At the r²SCAN level, the neutral Vac_Fr defect in triclinic FrSbO3 (space group P-1, No. 2) (calculated in a cell of 30 atoms) (remark: doubtful: the cell isn't fully relaxed) shows a net spin moment of the cell of 1 μB and a largest spin moment on one atom of 0.555 μB.
At the r2SCAN+rVV10 level, the Ca_Na defect in tetragonal NaLi2CrO4 (space group I-42m, No. 121) (site fraction 1/4) shows a net spin moment of the cell of 5 μB and a largest spin moment on one atom of 1.190 μB.
At the GGA-PBEsol level, the neutral Vac_F defect in cubic Rb2CaNiF6 (space group Fm-3m, No. 225) (calculated in a cell of 30 atoms) shows a net spin moment of the cell of 5 μB and a largest spin moment on one atom of 1.670 μB.
According to optB88-vdW, the neutral Vac_Ir defect in hexagonal WMoIr3Co3 (space group P-6m2, No. 187) (calculated in a cell of 24 atoms) (remark: doubtful) has a net spin moment of the cell of 3.068 μB.
According to r²SCAN, the neutral Vac_Al defect (site 3 of 4) in monoclinic GaAl4B3N8 (space group Cm, No. 8) (calculated in a cell of 48 atoms) has a net spin moment of the cell of 3 μB and a largest spin moment on one atom of 0.577 μB.
According to GGA-PBEsol, the neutral Vac_As defect in a sheet of AsSe2 (calculated in a cell of 30 atoms) (remark: doubtful) has a net spin moment of the cell of 0.474 μB and a largest spin moment on one atom of 0.038 μB.
At the LDA level, the Mg_In defect in rhombohedral InFeB2O6 (space group R-3, No. 148) (site fraction 1/7) (remark: not the ground state) shows a net spin moment of the cell of 34 μB and a largest spin moment on one atom of 4.151 μB.
At the EV93 level, the neutral Vac_Al defect (site 7 of 7) in monoclinic Al7As2Sb5 (space group Cm, No. 8) (calculated in a cell of 42 atoms) (remark: doubtful) shows a net spin moment of the cell of 0.395 μB and a largest spin moment on one atom of 0.065 μB.
According to GGA-PBEsol, the neutral Vac_I defect in a sheet of Ca2MnI6 (calculated in a cell of 36 atoms) has a net spin moment of the cell of 19 μB and a largest spin moment on one atom of 4.387 μB.
According to r²SCAN, a neutral La vacancy in LiLa2SbO6 (space group P21/c) (40-atom cell) has a net spin moment of the cell of 3 μB and a largest spin moment on one atom of 0.655 μB.
At the SCAN level, the Rh_Mg defect in beta-NaFeO2-type MgSiN2 (site fraction 1/8) shows a net spin moment of the cell of 1 μB and a largest spin moment on one atom of 0.738 μB.
According to GGA-PBEsol, the I_Se defect in monoclinic Cs2AgNbSe4 (space group C2/c, No. 15) (site fraction 1/16) has a net spin moment of the cell of 1 μB and a largest spin moment on one atom of 0.428 μB.
At the GGA-PBEsol level, a neutral K vacancy (14-fold site) in K2LiBO3 (space group C2) (28-atom cell) shows a net spin moment of the cell of 1 μB and a largest spin moment on one atom of 0.106 μB.
According to r²SCAN, the neutral Vac_Cs defect in rhombohedral Cs3PS3 (space group R3m, No. 160) (calculated in a cell of 28 atoms) has a net spin moment of the cell of 1 μB and a largest spin moment on one atom of 0.208 μB.
According to GGA-PBEsol, the Sb_S defect (next to 1 Ag, 1 Ge and 2 Rh) in orthorhombic AgRhGeS4 (space group Imma, No. 74) (site fraction 1/16) (remark: doubtful) has a net spin moment of the cell of 0.147 μB and a largest spin moment on one atom of 0.020 μB.
At the r2SCAN+rVV10 level, the Nb_Mo defect in trigonal Na3MoCl6 (space group P-31c, No. 163) (site fraction 1/4) shows a net spin moment of the cell of 11 μB and a largest spin moment on one atom of 2.283 μB.
According to rev-vdW-DF2, the Te_I defect (site 2 of 3) in rhombohedral GeI2 (space group R-3m, No. 166) (x_Te = 4.17%) (remark: doubtful: the moment doesn't fit the electron count, so bands are partly filled on this k-mesh) has a net spin moment of the cell of 0.689 μB and a largest spin moment on one atom of 0.125 μB.
According to WC, Ga substituting for Ni in Ba3NiO4 (space group R-3c) (1 in 4) has a net spin moment of the cell of 5 μB and a largest spin moment on one atom of 1.167 μB.
At the GGA-PBEsol level, the Sb_P defect (site 2 of 2) in triclinic BaCoP2O7 (space group P-1, No. 2) (site fraction 1/8) shows a net spin moment of the cell of 12 μB and a largest spin moment on one atom of 2.503 μB.
According to TASK, the Br_Se defect in orthorhombic MoSSe (space group Pnnm, No. 58) (site fraction 1/8) has a net spin moment of the cell of 1.014 μB and a largest spin moment on one atom of 0.400 μB.
At the r²SCAN level, the neutral H_i defect in trigonal BaRuSbO6 (space group P312, No. 149) (calculated in a cell of 27 atoms) shows a net spin moment of the cell of 7.998 μB and a largest spin moment on one atom of 1.972 μB.
At the AM05 level, Hg substituting for Tl in TlCdCl3 (space group Imma) (1 in 6) shows a net spin moment of the cell of 0.999 μB and a largest spin moment on one atom of 0.401 μB.
According to GGA-PBEsol, Eu substituting for Y in Sr3YRhO6 (space group R-3c) (1 in 4) has a net spin moment of the cell of 6 μB and a largest spin moment on one atom of 6.146 μB.
According to GGA-PBEsol, Sb substituting for Mg in Mg2PN3 (space group Cmc21) (6.25% Sb) has a net spin moment of the cell of 1 μB and a largest spin moment on one atom of 0.179 μB.
According to OFR2, Sn substituting for P in Sr2P2O7 (space group C2/m) (25% Sn) has a net spin moment of the cell of 1 μB and a largest spin moment on one atom of 0.149 μB.
At the HSE level, the neutral Vac_S defect (site 2 of 5) in monoclinic W3MoS5Te3 (space group Pm, No. 6) (calculated in a cell of 24 atoms) (remark: doubtful) shows a net spin moment of the cell of 0.500 μB and a largest spin moment on one atom of 0.285 μB.
According to PBE0, the Zn_Cu defect in tetragonal Cs5CuO2Te (space group P4/mmm, No. 123) (site fraction 1/4) (remark: doubtful) has a net spin moment of the cell of 1 μB.
At the MS1 level, the Y_Hf defect in tetragonal HfGeO4 (space group I4_1/a, No. 88) (site fraction 1/4) shows a net spin moment of the cell of 1 μB and a largest spin moment on one atom of 0.126 μB.
According to r2SCAN+D3(BJ), the Bi_Ge defect in orthorhombic ZrGeSiN4 (space group I2_12_12_1, No. 24) (site fraction 1/4) (remark: doubtful) has a net spin moment of the cell of 0.497 μB and a largest spin moment on one atom of 0.115 μB.
According to r²SCAN, Hg substituting for Ga in GaAlB2As4 (space group Amm2) (1 in 4) (remark: doubtful) has a net spin moment of the cell of 0.220 μB and a largest spin moment on one atom of 0.036 μB.
According to LDA, the neutral Vac_Ge defect (site 2 of 2) in tetragonal LaGe2NbO8 (space group I-4, No. 82) (calculated in a cell of 60 atoms) has a net spin moment of the cell of 1.903 μB and a largest spin moment on one atom of 0.355 μB.
According to r²SCAN, the Sb_Sn defect in cubic CaLaAuSn (space group F-43m, No. 216) (site fraction 1/8) (remark: doubtful: the moment doesn't fit the electron count, so bands are partly filled on this k-mesh) has a net spin moment of the cell of 1.199 μB and a largest spin moment on one atom of 0.053 μB.